Calculated properties

Crystal	System	Theory	Remark	Result
aqueous-phase scission of the Si-O linkage by HF₂⁻ in the Si(CH₃)₃-OSiH₃ cluster representing an organosilicate low-κ dielectric	with 3 extra explicit water molecules and 1 M etchant, via an associative route	PBE0-D3(BJ)/SMD//B3LYP-D4	this method missed its lab check; the change with temperature is unreliable	per-bond log10 TST rate (rate in s⁻¹) for 1 M etchant at T = 80 °C -2.3
beta-silicon nitride	Re(Si), overall spin moment 0 μB when the defect charge is -3, 1 μB when it is -4	DD-r²SCAN	one charge is never the lowest (negative U); an unsure charge correction	(−4/−3) level relative to the valence band maximum 5.90 eV; (−4/−3) level's depth below the conduction band minimum 1.05 eV